Calculated properties

Within r2SCAN, RuCeSi (No. 129) is found to have a plasma frequency of 2.88 eV, a rms Fermi velocity of 2.55 ×10⁵ m/s, a resistivity times mean free path of 16.6 ×10⁻¹⁶ Ω m², a lowest plasma frequency of 2.83 eV, a highest plasma frequency of 2.97 eV and a resistivity times mean free path along best axis of 16.3 ×10⁻¹⁶ Ω m².
Bi2In6Ba (No. 123) was studied in r2SCAN+rVV10, where its quadrupole coupling size (Bi) equals 564 MHz and its highest NQR line (Bi) equals 94.0 MHz.